- K2AgAuTe2 [C2/m]: DSH calculated energy band gap 3.03 eV